First-principles data

Formula & Case & Theory & Remark & Result \\
\hline
AlMe2Cl adsorbed on amorphous Si3N4 with 4.3 NH2 and 4.3 NH per nm² & coverage 0.86 per nm², intact & RPBE-D3//r2SCAN+rVV10 & not checked against measurements; one small patch, and a learned potential made the glass; the surface is metastable, as it has a lower form & E(adsorbate/surface) − E(surface) − ½E([AlMe2Cl]2) -1.23 eV \\
O at the asymmetric 31° grain boundary (-5 -3 4)/(-3 2 1) in θ-CuAl2 & lowest arrangement found, 3.63 solute atoms per nm² & r2SCAN + Landauer transport & this method missed its lab check on pure metals' clean boundaries; the solute changed the boundary's structure & ΔγGB (specific resistance change from the clean GB) 0.402 fΩ m²; Sharvin-corrected specific resistance 1.40 fΩ m²; mean probability of electron backscattering into the (5̄ 3̄ 4) grain for incidence from that grain 57.7 %; mean probability of electron backscattering into the (3̄ 2 1) grain for incidence from that grain 56.4 %; G/A (Landauer) 0.4070 ×10¹⁵ S/m² \\
MoO₂F(a) → MoO₂(a) + F(a) on the Mo(110) surface with a preadsorbed carbon density of 7.1 atoms/nm² & 1.12 nm² cell & harmonic transition-state theory on r2SCAN+rVV10//rev-vdW-DF2 & the same calculation in rev-vdW-DF2 missed its lab check on clean surfaces' barriers; the surface itself rearranges; the layer rearranges into a higher form than its reference, and a lower one may exist; the layer has a lower arrangement that the search missed; the barrier may be too high, as the path starts above the reactants' lowest state; the search may have missed a lower arrangement of the layer; may include a further rebuilding of the surface; DFT didn't follow the whole path & log10(k_rev/s⁻¹) at 300 °C, per site at unit coverages -0.8 \\
an O vacancy near the interface of amorphous Al2O3 on amorphous SiO2 & 0.5 Å into the amorphous Al2O3 from interface 2, at a site bonded to 3 Al & r2SCAN meta-GGA & one site in one model; a metastable level in HSE06; includes a wider rearrangement of the stack; not converged with the cell's size; the same calculation in HSE06 missed its lab check & thermodynamic charge-state transition energy (+1/0) measured from the valence band top of amorphous Al₂O₃ 2.12 eV \\
gas-phase EI fragmentation MoHF + e⁻ → [MoF]⁺ + H + 2e⁻ & - & ωB97M-V//ωB97X-D3(BJ) & not checked against measurements & thermochemical threshold Eth(0 K) 10.46 eV \\
silicon (Si) & titanium at an interstitial site, charge +2, spin 1, about C3v symmetry, nucleus: Si with 4 Si at 2.35 to 2.42 Å and 1 Ti at 2.81 Å, 2.81 Å from the atom with the most spin, mean of 3 alike & DD-PBE0 on HSE06 geometries & - & spin density integrated over the atom's Voronoi cell 0.090 electrons \\
InGaZnO₄ (amorphous, low density, 4.75 g/cm³) & Ga atom (bonded to 4 O; 2.96 Å from the defect) at interstitial H (charge -1; as H on metal; nearest metals Zn at 1.6 Å, In at 2.1 Å, Zn at 2.1 Å, Ga at 3.0 Å and In at 3.2 Å) & HSE06 on r2SCAN geometries & such values missed their lab check; a learned potential made the glass; usually not the lowest form at this charge & gallium-71 quadrupolar coupling C_Q -16.4 MHz \\
gaseous GeMe2Cl & name: chlorodimethylgermanium & PBE0-D3(BJ)//ωB97X-D3(BJ) & not checked against measurements & vertical ionization energy 7.99 eV; adiabatic IP 6.92 eV; EA (vertical) 1.10 eV; EA (adiabatic) 1.91 eV; vertical photodetachment energy of the anion 2.50 eV \\
amorphous oxide of In and Ga in the atomic ratio 3:1 & O atom (neighbours Ga at 1.82 Å (which has 4 O), In at 2.19 Å (6 O), In at 2.31 Å (6 O), In at 2.41 Å (6 O)), defect-free, quenched sample 3, 1 eV broadening, energy scale calibrated to ZnO's measured peak & LAK with a full core hole on r2SCAN geometries & not checked against measurements; a learned potential made the glass & maximum cross-section σ_max of the 1st of 4 O K-edge absorption peaks 1.37 Mb; X-ray absorption cross-section σ at the 2nd of 4 O K-edge peaks 0.84 Mb; σ_abs at the 3rd of 4 O K-edge peaks 0.60 Mb; σ_abs at the 4th of 4 O K-edge maxima 0.43 Mb \\
the aqueous conversion of [CaCl(OH)(H2O)5] (distorted pentagonal bipyramidal, singlet) to [CaCl(OH)(H2O)3] (trigonal bipyramidal, singlet) & balanced by liquid water & r2SCAN-D4/SMD//B3LYP-D4 with no outer waters & not checked against measurements & Gibbs energy change under standard-state conditions at 25 °C 17.4 kJ/mol \\
amorphous SiO₂ with 4.1 OH/nm² & band of the O-H stretch of hydrogen-bonded OH bonded to Si (the 3rd highest in wavenumber of 3 such; one mode per cell) at the reacting site before the step O-H* + SiMe3Cl → O-SiMe3* + HCl, 1.5 nm² cell & rev-vdW-DF2 & not checked against measurements; one small patch, and a learned potential made the glass & infrared intensity per cell for polarization perpendicular to the surface 31 km/mol \\
SiHCl₂* → SiCl₂* + H* step on the Si-terminated IrSi(011) slab (axes b < a < c) & - & rev-vdW-DF2 & this method missed its lab check; a lower path, on which other bonds change too, may exist & activation energy (Ea) relative to the adsorbed reactant state 0.45 eV \\
4H-silicon carbide & tantalum atom occupying a silicon lattice site, on the quasi-cubic site of Si, net spin 1 μB at charge 0 and 2 μB at charge -1 & HSE06 hybrid DFT & such values missed their lab check & ΔE_rel at q = 0, initial geometry q = -1 0.36 eV; Huang–Rhys factor for lattice relaxation after the charge-state change -1 → 0, evaluated in charge state 0 12; effective phonon energy at charge 0, 0/-1 configuration coordinate 24 meV; ΔE_rel at q = -1, initial geometry q = 0 0.33 eV; Huang–Rhys factor for lattice relaxation after the charge-state change 0 → -1, evaluated in charge state -1 11; effective phonon energy at charge -1, 0/-1 configuration coordinate 22 meV \\
o-HfO₂(100) on a-SiO₂ & O atom (bonded to 1 Si at 1.66 Å and 2 Hf at 2.06 to 2.32 Å; 2.9 Å from the defect's centre; 0.2 Å into the amorphous SiO2 from the interface) at interstitial O (charge -2; 0.6 Å into the amorphous SiO2 from the interface) in a stack & HSE06 ΔSCF & atoms' shifts narrowly missed their lab check; one small model of the interface & ΔEB(O 1s) relative to the same atom in the defect-free system -0.56 eV \\
protolytic equilibrium [Ni(C₂H₆O₇P₂)(H₂O)₄] ⇌ [Ni(C₂H₅O₇P₂)(H₂O)₄]⁻ + H⁺ in aqueous medium & ligand, in any protonation state: 1-hydroxyethane-1,1-diphosphonate & ωB97M-V/SMD//B3LYP-D4 with no outer waters and a literature proton hydration energy & this method missed its lab check; the method's mean absolute error on like measurements is 4.1 log units & acid dissociation constant (pKa) at 25 °C 5.1; standard Gibbs free energy of reaction at 25 °C 28.9 kJ/mol \\
Al(111) clean surface & reaction Hf(NMe2)4 → Hf(NMe2)3* + NMe2* (dissociative adsorption), 1.10 nm² cell & r2SCAN+rVV10 & crowded by its periodic images; the saddle covers only part of the step; the saddle may be that of another motion & TS bond length of the Hf–N bond that is cleaved 4.49 Å; lower bound on the size of the imaginary frequency along the reaction coordinate at the TS 74 cm-1 \\